compound	case	functional	remark	nuclear quadrupole coupling constant C_Q of ¹⁷O [MHz]
a-InGaZnO4 at a low density of 5.24 g/cm³	O atom (bonded to 2 In and 1 Ga; 2.69 Å from the defect) at an O vacancy holding two H (charge 0; as two H on metals; the missing O was bonded to 2 In and 1 Ga; nearest metals Ga at 1.8 Å, In at 2.3 Å, In at 2.4 Å, Ga at 3.2 Å and Ga at 3.4 Å)	HSE06 on r²SCAN geometries	such values missed their lab check; a learned potential made the glass	4.19